Simulation summary

Task: estimate the DD-PBE0 on HSE06 geometries result for Si replacing Zr in monoclinic zirconia (charge +1, spin 1/2, about C1 symmetry, nucleus: Zr with 7 O at 2.03 to 2.29 Å, 2.12 Å from the atom with the most spin) (remark: the isotropic part is numerically unsure by about 3 MHz; the isotropic part lacks core polarization).
Answer: ⁹¹Zr isotropic hyperfine coupling constant 9.97 MHz